DFT results

crystal	symmetry	method	volume [Å³/atom]
W2NbMnLi4O12	P1, no. 1	r²SCAN+U	10.2
Zn2PdBa	Cmcm, no. 63	r²SCAN	23.5
ZnRh5Mn2B2	P4/mbm, no. 127	r²SCAN	12.4
Sr2Pd8P	Amm2	r²SCAN	18.6
InBi3Na4S8	R-3m, no. 166	r²SCAN	23.2
LaSb2O6	P-31m, no. 162	r²SCAN	14.8
PdKCs2F6	I4/mmm, no. 139	r²SCAN	19.1
N2H4·H2O	P3121	r²SCAN+rVV10	7.7